First-principles data

| compound | case | theory | remark | ¹⁷⁷Hf isotropic hyperfine parameter a_iso [MHz] | ¹⁷⁷Hf anisotropic hyperfine parameter b (A∥ = a + 2b) [MHz] |
|---|---|---|---|---|---|
| ferroelectric orthorhombic hafnium oxide | oxygen-site fluorine neighboring oxygen-site fluorine, charge +1, spin 1/2, on the O site with 3 Hf at a mean 2.10 Å and the O site with 3 Hf at a mean 2.10 Å, about C1 symmetry, nucleus: Hf with 7 O at 2.05 to 2.23 Å, 3.34 Å from the atom with the most spin | PBEsol on HSE06 geometries | hardly checked against measurements for such a metal; this charge is never the stable one; the electron may be partly the host's own; the orbital term is left out, and may be large; the isotropic part lacks core polarization | 35.2 | -1.09 |